Simulation summary

rMS-RPBEl run on GdBiO3 (gadolinium bismuth oxide) (Cm, No. 8) finished: net magnetization = 1.40 μB per atom
HSEsol run on D019 Fe3Ga (P6_3/mmc, No. 194), (10-10) slab, thickness t = 4.4 Å finished: net magnetization = 2.00 μB per atom